Task: estimate the PBEsol result for the (110) surface of Sr-Ag-Bi compound SrAgBi in F-43m (10.0 Å film).
Answer: ionisation energy 3.8 eV

Task: estimate the HSE06 result for the (010) surface of Ti4Ni2P3 (titanium nickel phosphide) in Amm2 (16.1 Å film) (remark: doubtful: it includes the strain energy of another functional's geometry).
Answer: surface formation energy 2.3 J/m^2

Q: What does HSE06 give for substitutional Cd on the Al site (Cd_Al) (site 1 of 2) in Ga3AlN3As in Cm (1 in 4)?
A: The electronic DOS in a window of about ±0.4 eV centered on the Fermi energy is 0.043 states/eV per atom.

Q: What does SevenNet-l3i5 (machine-learned potential) give for neutral interstitial H (H_i) in W2SeTe3 in P-3m1 (48-atom cell, from the pure elements) (remark: doubtful: it includes the strain energy of another functional's geometry)?
A: The E_f is 1.2 eV.

Q: What does r²SCAN give for the (100) surface of Au4Ag3Sn2 in C2/m (8.7 Å film) (remark: doubtful)?
A: The work function is 4.4 eV.

Task: estimate the rev-vdW-DF2 result for TaWMo in Fmm2.
Answer: electronic DOS in a window of about ±0.2 eV centered on the Fermi energy 0.495 states/eV per atom and mean magnitude of the group velocity on the Fermi surface 7.447 10⁵ m/s

Task: estimate the PET-MAD-S 1.6 (machine-learned potential) result for the Ir-Pt-Al compound Ir3PtAl4 in P4/mmm.
Answer: V/N 14 Å³/atom

Task: estimate the PET-OMat-S (machine-learned potential) result for substitutional Au on the Rh site (Au_Rh) (site 2 of 3) in Ca2RuRh3Si4 (calcium ruthenium rhodium silicide) in P-4m2 (1 in 12).
Answer: substitutional energy 1.6 eV

Task: estimate the r²SCAN result for the U-Pt compound UPt in R-3m.
Answer: net magnetization 0.9 Bohr magnetons per atom
As measured, UPt (CrB type, Cmcm) has a saturation moment per atom of 0.113 μB.

Task: estimate the PBEsol+D3(BJ) result for a sheet of InGaS2 in P63mc (1 layer) (remark: doubtful).
Answer: ionisation energy 6.5 eV

Task: estimate the r2SCAN+rVV10 result for the (010) surface of BaCuCrTe3 in P21/m (4.2 Å film).
Answer: net magnetization 0.5 Bohr magnetons per atom

Task: estimate the r2SCAN+D3(BJ) result for Mo2P3As in Cm.
Answer: electronic DOS in a window of about ±0.4 eV centered on the Fermi energy 0.172 states/eV per atom

Task: estimate the PBEsol result for a neutral Ga vacancy in GaAl5 in P-3m1 (24-atom cell).
Answer: electronic DOS in a window of about ±0.4 eV centered on the Fermi energy 0.407 states/eV per atom

Task: estimate the r2SCAN+D3(BJ)-ATM+SOC result for the neutral S self-interstitial (S_i) in In5S8 (indium sulfide) in I-4m2 (26-atom cell).
Answer: electronic DOS in a window of about ±0.4 eV centered on the Fermi energy 0.042 states/eV per atom

Q: What does rVV10 give for a sheet of GeSbTe3 in R3m (3 layers)?
A: The cleaving energy is 0.5 J/m^2.

Q: What does HSE06 give for the (010) surface of Mg2Zn3S4Se in Cm (7.8 Å film)?
A: The calculated E_g (direct) is 3.753 eV.

Task: estimate the r²SCAN result for the (10-10) surface of Ga5AlN3As3 in P31m (10.7 Å film).
Answer: EA 4.3 eV

Task: estimate the r2SCAN+rVV10 result for a freestanding sheet of ZrSnTe2S2.
Answer: electronic DOS in a window of about ±0.4 eV centered on the Fermi energy 0.183 states/eV per atom

Q: What does HSE06 give for the (010) surface of RbAgH2Br4 in I222 (4.0 Å film)?
A: The ionisation energy is 6.9 eV.

Q: What does r²SCAN give for the (100) surface of W-Pt-Ni compound WPt2Ni in I4/mmm (3.8 Å film)?
A: The work function is 5.5 eV.

Task: estimate the optPBE-vdW result for a (100) film of Pt4Ni5 (about 8 Å thick ({110} on the underlying cubic axes)).
Answer: electronic DOS in a window of about ±0.2 eV centered on the Fermi energy 1.640 states/eV per atom, spin polarization around the Fermi energy -55.61 % and maximum atom-resolved spin moment 0.809 μ_B

Task: estimate the PBEsol result for the (001) surface of Ti-Nb-Co compound Ti2NbCo3 in Imma (5.9 Å film).
Answer: calculated bandgap 0.0 eV

Task: estimate the HSE06 result for Cs3RbF8 (cesium rubidium fluoride) in Immm.
Answer: V/N 21 Å³/atom

Task: estimate the vdW-DF-cx result for Zn3P2O8 in P-1.
Answer: hole eff. mass (directional harmonic avg.) 1.814 m_e

Q: What does r²SCAN give for substitutional Sr on the Ca site (Sr_Ca) in Ca-Pd-Au compound CaPd3Au2 in P6/mmm (1 in 6)?
A: The a-axis length is 5.416 angstrom, the cell parameter along the c axis is 4.503 angstrom, the avg. dopant–NN distance (18 neighbors) is 3.409 angstrom and the ΔV_atom/V_atom is 0.628 %.

Task: estimate the MACE-MPA-0 (machine-learned potential) result for PbGe3O8 in P2.
Answer: bulk modulus B_0 183 GPa

Task: estimate the r2SCAN+SOC result for the (001) surface of Co-Pd-Ni compound Co2PdNi6 in C2/m (7.1 Å film).
Answer: electronic DOS in a window of about ±0.2 eV centered on the Fermi energy 1.160 states/eV per atom, maximum atom-resolved spin moment 2.039 μ_B and highest atom-resolved orbital moment m_L in absolute value 0.087 μ_B

Task: estimate the r²SCAN result for the Zr-Al-In compound Zr4AlIn in Amm2.
Answer: transverse wave speed c_T in a polycrystalline solid 2.870 km s⁻¹ and θ_D from the mean sound velocity 342.6 K

Task: estimate the PBEsol result for Fe3S8 (iron sulfide) in R-3.
Answer: a-axis length 7.661 angstrom and cell parameter along the c axis 9.265 angstrom

Task: estimate the TASK result for a sheet of GeSbTe in Pnna (1 layer).
Answer: ionisation energy 5.2 eV

Task: estimate the HISS result for LaYO3 (lanthanum yttrium oxide) in C2/m.
Answer: V/N 15 Å³/atom

Task: estimate the vdW-DF3-opt2 result for the (001) surface of CuPtSb in Cmce (12.9 Å film) (remark: doubtful: it includes the strain energy of another functional's geometry).
Answer: surface formation energy 1.5 J/m^2